Task: estimate the PBE0-D3(BJ)//ωB97X-D3(BJ) result for the gas-phase dissociative electron attachment e⁻ + CuCl(NCMe) → CuCl⁻ + MeCN (NCMe: acetonitrile) (remark: not checked against measurements).
Answer: thermochemical threshold energy at 0 K 0.42 eV

Task: estimate the LC-ωPBE-D3(BJ)/SMD//B3LYP-D4 result for Si–C acid hydrolysis by H$_{3}$O⁺(aq) in SiC or SiCO modeled as a Si(OH)$_{2}$F-CH$_{2}$SiH$_{3}$ cluster (1 M etchant, +3 explicit H2O, direct reaction, no adduct formed) (remark: this method missed its lab check; the change with temperature is unreliable; probably too high, as the hydronium must stay beside the bond).
Answer: log10 of the Eyring rate per bond in s⁻¹ (80 °C, 1 mol/L of etchant) -14.8 and log10 of the Eyring rate per bond in s⁻¹ (160 °C, 1 mol/L of etchant) -11.3

Task: estimate the transition-state theory on rev-vdW-DF2//r2SCAN+rVV10 result for the reaction CoCp2 → Co(C5H5)* + C5H5* (CoCp2 = bis(cyclopentadienyl)cobalt) at a full inhibitor layer of (dimethylamino)trimethylsilane (bound by SiMe3(NMe2) → SiC5H14N* + ½ H2; 2.0 per nm²), less one molecule per cell, on bare Co(0001) (1.47 nm² cell, gas at 10 Pa) (remark: not checked against measurements; from a constrained structure, not a true saddle; the inhibitors move aside, over an unknown barrier; with estimated vibrations).
Answer: log10 of the rate constant of the reaction from the adsorbed state in s⁻¹ (250 °C) 0.2

Q: What does HSE06 hybrid DFT give for interstitial O near the interface of HfO$_{2}$/SiO$_{2}$ on Si(001) (interface 1 (upper (001) face of Si, against SiO$_{2}$), 0.6 Å deep in Si, 2 bonded Si neighbours when charged 0, 2 when charged -2) (remark: one site in one model)?
A: The net spin moment (charge state 0) is 0.00 μB, the length of the O atom's shortest bond, to Si (charge state 0) is 1.615 Å and the intrinsic atomic orbital (IAO) charge of the O atom (charge state 0) is -0.90 e.